{"compound": "hydrogen-terminated germanium (110) surface with one H on each topmost atom", "system": "recoil ejection of GeH from the surface, 8.827 eV of recoil energy imparted along the outward normal to the entire GeH moiety, attached via 3 Ge–Ge bonds with its Ge lying 1.26 Å beneath the topmost atom, 1.36 nm² simulation cell, 0 K, single run", "method": "r²SCAN molecular dynamics", "kinetic energy of GeH along the surface normal at t = 123.99 fs [eV]": 0.75, "kinetic energy of GeH along the surface normal at t = 164.19 fs [eV]": 0.45}